Simulation summary

With r2SCAN, we obtain for orthorhombic Hf$_{7}$As$_{2}$P$_{2}$ [Imm2, orthorhombic] an interband imaginary permittivity ε″ at 0.5 eV of 48, an interband imaginary permittivity ε″ at 0.75 eV of 47, an interband imaginary permittivity ε″ at 1 eV of 29, an interband imaginary permittivity ε″ at 1.25 eV of 25, an interband imaginary permittivity ε″ at 1.5 eV of 24 and an interband imaginary permittivity ε″ at 2 eV of 18.